Simulation summary

- CaPb2P2 [P-3m1]: PET-MAD-S 1.6 (machine-learned potential) Voigt–Reuss–Hill shear modulus 13.86 GPa, VRH Young's modulus 36.45 GPa, elastic constant C11 76.37 GPa, elastic constant C12 25.93 GPa, elastic constant C13 17.06 GPa, elastic constant C33 40.45 GPa
- TaVMoC₂ [No. 160]: r²SCAN (remark: without LO-TO splitting) ω_max(Γ) 666 1/cm
- InSc2N3 [I-4m2]: mBJ calculated minimum direct band gap 3.033 eV
- NbTi₃N₄ [No. 123]: PBEsol calculated energy band gap 0.0 eV
- alpha-Sn [Fd-3m], -1% uniaxial strain along [111]: PET-OMat-S (machine-learned potential) lowest Γ-point phonon frequency excluding acoustic modes (imaginary reported as negative) 178.3 1/cm
- TiCu₂In [No. 225], lattice fixed to that of TiCu₂Al: PBEsol DOS within ~0.2 eV of EF 0.426 states/eV per atom, average Fermi velocity 4.898 10⁵ m/s, Voigt–Reuss–Hill shear modulus 73.22 GPa, VRH Young's modulus 197.1 GPa, elastic constant C11 254.6 GPa, elastic constant C12 192.8 GPa
- TaTiMo [No. 156]: PBEsol elastic constant C33 263.0 GPa, elastic constant C44 84.65 GPa, orientationally averaged unscreened plasma frequency 5.044 eV, unscreened plasma energy in the basal plane 4.515 eV, bare c-axis plasma frequency ωp,c 5.964 eV, direction-averaged resistivity scaling figure of merit (ρ0λ) 7.925 10⁻¹⁶ Ω m²
- zinc-blende Si₀.₅Ge₀.₅, external pressure of 2 GPa: GFN1-xTB (tight binding) cell volume per atom 23 Å³ per atom